Calculated properties

| formula | system | functional | remark | result |
|---|---|---|---|---|
| NH adlayer on the Si-terminated NbSi2 (10-12) facet | 1.53 nm² of surface per periodic cell | rev-vdW-DF2 | not checked against measurements; the surface itself rearranges | E_f per adsorbate at 16.3 nm⁻² (average, referenced to NH3(g) and H2(g)) -0.38 eV; E_f per adsorbate at 17.6 nm⁻² (average, referenced to NH3(g) and H2(g)) -0.26 eV |
| CH3C adlayer on the Si-terminated CoSi2 (111) facet | 1.12 nm² of surface per periodic cell | RPBE//rev-vdW-DF2 | not checked against measurements | E_f per adsorbate at 0.9 nm⁻² (average, referenced to CH4(g) and H2(g)) 2.95 eV |
| F adlayer on the mixed Ni/Si-terminated NiSi(111) surface | 1.16 nm² of surface per periodic cell | rev-vdW-DF2 | not checked against measurements | average formation energy per adsorbate at a coverage of 0.9 nm⁻², relative to gas-phase F2 -4.47 eV; average formation energy per adsorbate at a coverage of 2.6 nm⁻², relative to gas-phase F2 -4.47 eV; average formation energy per adsorbate at a coverage of 5.2 nm⁻², relative to gas-phase F2 -4.26 eV; average formation energy per adsorbate at a coverage of 7.8 nm⁻², relative to gas-phase F2 -4.08 eV; average formation energy per adsorbate at a coverage of 10.4 nm⁻², relative to gas-phase F2 -3.90 eV |
| an adlayer of N(CH3)2 on Ru/Si-terminated CsCl-type RuSi(110) | 0.97 nm² cell | r²SCAN+rVV10//rev-vdW-DF2 | not checked against measurements; the surface itself rearranges; a forced packing, past saturation | adlayer formation energy per adsorbate at 7.2 nm⁻², from CH4(g), NH3(g) and H2(g) 3.01 eV |
| SiF adlayer on the Si-terminated WSi2(112) surface (tetragonal phase) | 1.24 nm² of surface per periodic cell | optB88-vdW//rev-vdW-DF2 | not checked against measurements | adlayer formation energy per adsorbate at 0.8 nm⁻², from HF(g), SiH4(g) and H2(g) -1.26 eV; adlayer formation energy per adsorbate at 9.6 nm⁻², from HF(g), SiH4(g) and H2(g) -1.34 eV; adlayer formation energy per adsorbate at 10.5 nm⁻², from HF(g), SiH4(g) and H2(g) -1.25 eV |
| an adlayer of NH2 on Al-terminated Al3Ti(110) | 1.4 nm² cell | r²SCAN+rVV10//rev-vdW-DF2 | not checked against measurements; the surface itself rearranges | E_f per adsorbate at 8.6 nm⁻² (average, referenced to NH3(g) and H2(g)) -0.83 eV; E_f per adsorbate at 10.0 nm⁻² (average, referenced to NH3(g) and H2(g)) -0.79 eV; E_f per adsorbate at 11.4 nm⁻² (average, referenced to NH3(g) and H2(g)) -0.76 eV |
| CHC adsorbed on Cu(111) | 0.9 nm² of surface per periodic cell | r²SCAN+rVV10//rev-vdW-DF2 | - | E_f per adsorbate at 13.3 nm⁻² (average, referenced to CH4(g) and H2(g)) 5.27 eV |
| an adlayer of NH on Si-terminated hexagonal MoSi2(10-11) | 1.07 nm² cell | optB88-vdW//rev-vdW-DF2 | not checked against measurements; the surface itself rearranges; lies above a mixture of thinner and denser layers in rev-vdW-DF2; may be far too high, as forms that rebuild the surface were set aside | E_f per adsorbate at 16.9 nm⁻² (average, referenced to NH3(g) and H2(g)) -0.33 eV |
| Si-terminated NiSi2(111) with an adlayer of N atoms | 1.15 nm² of surface per periodic cell | rev-vdW-DF2 | not checked against measurements | average formation energy per adsorbate at a coverage of 0.9 nm⁻², relative to gas-phase N2 0.54 eV |
| NH2 adsorbed on Mo(110) | 1.12 nm² of surface per periodic cell | optB88-vdW//rev-vdW-DF2 | - | E_f per adsorbate at 0.9 nm⁻² (average, referenced to NH3(g) and H2(g)) -1.27 eV; E_f per adsorbate at 3.6 nm⁻² (average, referenced to NH3(g) and H2(g)) -1.26 eV; E_f per adsorbate at 5.3 nm⁻² (average, referenced to NH3(g) and H2(g)) -1.26 eV; E_f per adsorbate at 7.1 nm⁻² (average, referenced to NH3(g) and H2(g)) -1.25 eV; E_f per adsorbate at 8.0 nm⁻² (average, referenced to NH3(g) and H2(g)) -1.16 eV; E_f per adsorbate at 8.9 nm⁻² (average, referenced to NH3(g) and H2(g)) -1.08 eV |
| an adlayer of Cp on Si-terminated C54-TiSi2(111) | 1.82 nm² cell | r²SCAN+rVV10//rev-vdW-DF2 | not checked against measurements; a forced packing, past saturation | E_f per adsorbate at 6.6 nm⁻² (average, referenced to CH4(g) and H2(g)) 7.70 eV |
| C adlayer on the mixed Al/Rh-terminated RhAl(110) surface | 1.01 nm² of surface per periodic cell | r²SCAN+rVV10//rev-vdW-DF2 | not checked against measurements; the surface itself rearranges; may be far too high, as forms that rebuild the surface were set aside | E_f per adsorbate at 9.9 nm⁻² (average, referenced to CH4(g) and H2(g)) 3.63 eV |
| F adlayer on the W(110) surface | 1.14 nm² of surface per periodic cell | RPBE//rev-vdW-DF2 | may be far too high, as forms that rebuild the surface were set aside | average formation energy per adsorbate at a coverage of 22.8 nm⁻², relative to gas-phase F2 -2.48 eV |
| CH adsorbed on Co(0001) | 0.85 nm² of surface per periodic cell | optB88-vdW//rev-vdW-DF2 | not checked against measurements | E_f per adsorbate at 1.2 nm⁻² (average, referenced to CH4(g) and H2(g)) 1.05 eV; E_f per adsorbate at 4.7 nm⁻² (average, referenced to CH4(g) and H2(g)) 1.02 eV; E_f per adsorbate at 7.1 nm⁻² (average, referenced to CH4(g) and H2(g)) 1.01 eV; E_f per adsorbate at 10.6 nm⁻² (average, referenced to CH4(g) and H2(g)) 1.10 eV; E_f per adsorbate at 14.1 nm⁻² (average, referenced to CH4(g) and H2(g)) 1.22 eV; E_f per adsorbate at 16.5 nm⁻² (average, referenced to CH4(g) and H2(g)) 1.36 eV |
| CH2CHCH2 adsorbed on Ir(211) | 1.09 nm² of surface per periodic cell | r²SCAN+rVV10//rev-vdW-DF2 | a forced packing, past saturation | E_f per adsorbate at 6.4 nm⁻² (average, referenced to CH4(g) and H2(g)) 2.58 eV; E_f per adsorbate at 7.3 nm⁻² (average, referenced to CH4(g) and H2(g)) 3.06 eV |
| an adlayer of atomic P on Si-terminated IrSi(011) (axes b < a < c) | 1.57 nm² cell | r²SCAN+rVV10//rev-vdW-DF2 | not checked against measurements; lies above a mixture of thinner and denser layers in rev-vdW-DF2 | E_f per adsorbate at 2.5 nm⁻² (average, referenced to PH3(g) and H2(g)) -1.02 eV; E_f per adsorbate at 12.7 nm⁻² (average, referenced to PH3(g) and H2(g)) -0.68 eV |
| CH3C adsorbed on Rh(111) | 1.01 nm² of surface per periodic cell | RPBE//rev-vdW-DF2 | - | E_f per adsorbate at 1.0 nm⁻² (average, referenced to CH4(g) and H2(g)) 1.55 eV; E_f per adsorbate at 4.0 nm⁻² (average, referenced to CH4(g) and H2(g)) 1.61 eV; E_f per adsorbate at 5.0 nm⁻² (average, referenced to CH4(g) and H2(g)) 1.65 eV; E_f per adsorbate at 6.0 nm⁻² (average, referenced to CH4(g) and H2(g)) 1.69 eV; E_f per adsorbate at 7.0 nm⁻² (average, referenced to CH4(g) and H2(g)) 1.76 eV; E_f per adsorbate at 7.9 nm⁻² (average, referenced to CH4(g) and H2(g)) 1.84 eV |
| OH overlayer on the Al-terminated (110) face of γ-TiAl | 1.37 nm² of surface per periodic cell | r²SCAN+rVV10//rev-vdW-DF2 | not checked against measurements; the surface itself rearranges; the slab's lower magnetic state isn't used | E_f per adsorbate at 15.3 nm⁻² (average, referenced to H2O(g) and H2(g)) -1.57 eV; E_f per adsorbate at 17.5 nm⁻² (average, referenced to H2O(g) and H2(g)) -1.52 eV; E_f per adsorbate at 18.3 nm⁻² (average, referenced to H2O(g) and H2(g)) -1.45 eV |
| SiH adlayer on the Si-terminated Mo5Si3 (110) facet | 1.01 nm² of surface per periodic cell | r²SCAN+rVV10//rev-vdW-DF2 | not checked against measurements; lies above a mixture of thinner and denser layers in rev-vdW-DF2 | E_f per adsorbate at 4.0 nm⁻² (average, referenced to SiH4(g) and H2(g)) -0.46 eV |
| an adlayer of CoCp on Al/Co-terminated CoAl(110) | 0.91 nm² cell | rev-vdW-DF2 | not checked against measurements; the program warned about an electronic state | E_f per adsorbate at 2.2 nm⁻² (average, referenced to Co(s), CH4(g) and H2(g)) 4.91 eV |
| F adlayer on the Ru(0001) surface | 1.02 nm² of surface per periodic cell | RPBE//rev-vdW-DF2 | at best metastable in rev-vdW-DF2; a forced packing, past saturation | average formation energy per adsorbate at a coverage of 21.6 nm⁻², relative to gas-phase F2 -1.41 eV |
| Si-terminated PtSi(011) surface with adsorbed N atoms (lattice axes b < a < c) | 1.58 nm² of surface per periodic cell | rev-vdW-DF2 | not checked against measurements; the surface itself rearranges; at best metastable in rev-vdW-DF2; lies above a mixture of thinner and denser layers in rev-vdW-DF2; may be far too high, as forms that rebuild the surface were set aside | average formation energy per adsorbate at a coverage of 2.5 nm⁻², relative to gas-phase N2 0.59 eV; average formation energy per adsorbate at a coverage of 5.1 nm⁻², relative to gas-phase N2 0.64 eV; average formation energy per adsorbate at a coverage of 6.3 nm⁻², relative to gas-phase N2 0.61 eV; average formation energy per adsorbate at a coverage of 7.6 nm⁻², relative to gas-phase N2 0.63 eV |
| NH adlayer on the Si-terminated Mo3Si (110) facet | 1.35 nm² of surface per periodic cell | rev-vdW-DF2 | not checked against measurements | E_f per adsorbate at 0.7 nm⁻² (average, referenced to NH3(g) and H2(g)) -0.38 eV; E_f per adsorbate at 3.0 nm⁻² (average, referenced to NH3(g) and H2(g)) -0.44 eV; E_f per adsorbate at 5.9 nm⁻² (average, referenced to NH3(g) and H2(g)) -0.45 eV; E_f per adsorbate at 8.9 nm⁻² (average, referenced to NH3(g) and H2(g)) -0.36 eV |
| Al(CH3) adlayer on the Al-terminated RuAl (100) facet | 1.07 nm² of surface per periodic cell | r²SCAN+rVV10//rev-vdW-DF2 | not checked against measurements; at best metastable in rev-vdW-DF2 | E_f per adsorbate at 11.2 nm⁻² (average, referenced to Al(s), CH4(g) and H2(g)) 0.80 eV |
| CH3CH(CH3)O adsorbed on N/Ti-terminated TiN(100) | 1.07 nm² of surface per periodic cell | r²SCAN+rVV10//rev-vdW-DF2 | not checked against measurements; a forced packing, past saturation | adlayer formation energy per adsorbate at 7.5 nm⁻², from CH4(g), H2O(g) and H2(g) 2.02 eV |
| F adlayer on the mixed Al/Ir-terminated IrAl(110) surface | 1.02 nm² of surface per periodic cell | optB88-vdW//rev-vdW-DF2 | not checked against measurements | average formation energy per adsorbate at a coverage of 1.0 nm⁻², relative to gas-phase F2 -3.48 eV |
| Mo/N-terminated β-Mo2N(001) covered with atomic fluorine | 1.08 nm² of surface per periodic cell | r²SCAN+rVV10//rev-vdW-DF2 | not checked against measurements; lies above a mixture of thinner and denser layers in rev-vdW-DF2 | average formation energy per adsorbate at a coverage of 7.4 nm⁻², relative to gas-phase F2 -4.22 eV |
| Ni-terminated (100) surface of δ-phase Ni2Si with adsorbed O atoms (lattice axes b < a < c) | 1.05 nm² of surface per periodic cell | rev-vdW-DF2 | not checked against measurements; the surface itself rearranges; may be far too high, as forms that rebuild the surface were set aside | average formation energy per adsorbate at a coverage of 12.4 nm⁻², relative to gas-phase O2 -2.44 eV; average formation energy per adsorbate at a coverage of 13.4 nm⁻², relative to gas-phase O2 -2.37 eV |
| adsorbed N(CH3)2 on the Al-terminated (001) surface of θ-CuAl2 | 1.46 nm² of surface per periodic cell | r²SCAN+rVV10//rev-vdW-DF2 | not checked against measurements; the surface itself rearranges; at best metastable in rev-vdW-DF2; may be far too high, as forms that rebuild the surface were set aside | adlayer formation energy per adsorbate at 6.2 nm⁻², from CH4(g), NH3(g) and H2(g) 1.60 eV |
| an adlayer of atomic Si on Pt(111) | 1.29 nm² cell | r²SCAN+rVV10//rev-vdW-DF2 | - | E_f per adsorbate at 0.8 nm⁻² (average, referenced to SiH4(g) and H2(g)) -1.94 eV; E_f per adsorbate at 2.3 nm⁻² (average, referenced to SiH4(g) and H2(g)) -1.87 eV; E_f per adsorbate at 4.7 nm⁻² (average, referenced to SiH4(g) and H2(g)) -1.76 eV; E_f per adsorbate at 5.4 nm⁻² (average, referenced to SiH4(g) and H2(g)) -1.67 eV; E_f per adsorbate at 9.3 nm⁻² (average, referenced to SiH4(g) and H2(g)) -1.22 eV; E_f per adsorbate at 15.5 nm⁻² (average, referenced to SiH4(g) and H2(g)) -0.85 eV |
| layer of H adatoms on the N-terminated ε-TaN(10-11) surface | 1.12 nm² of surface per periodic cell | optB88-vdW//rev-vdW-DF2 | not checked against measurements | average formation energy per adsorbate at a coverage of 23.2 nm⁻², relative to gas-phase H2 -0.34 eV |
| H adlayer on MnP-structured RhSi(011), Si-terminated, indexed in the b < a < c axis setting | 1.58 nm² of surface per periodic cell | r²SCAN+rVV10//rev-vdW-DF2 | not checked against measurements | average formation energy per adsorbate at a coverage of 24.0 nm⁻², relative to gas-phase H2 0.01 eV |